DFT results

With optB88-vdW//rev-vdW-DF2, we obtain for HCOO(ads) on Ru(101̄5) at a preadsorbed dmpd coverage of 1.2 nm⁻² (1.69 nm² cell, dmpd: 2,4-dimethylpentadienyl) (remark: the same calculation in rev-vdW-DF2 missed its lab check on clean surfaces; the clean surface's cell may differ in width) an adsorption energy penalty vs. the clean surface (positive = weaker binding) of -0.04 eV.